First-principles data

| crystal | space group | theory | remark | enthalpy of mixing ΔH_mix from the Cmmm end members Fr₄CuBr₃ and Cs₄CuBr₃ [meV per atom] |
|---|---|---|---|---|
| CuCsFr₃Br₃ | Amm2, orthorhombic | vdW-DF2 | - | 0.946 |
| CuCs₃FrBr₃ | Amm2, orthorhombic | HSE06 | doubtful: it includes the strain energy of another functional's geometry | 0.113 |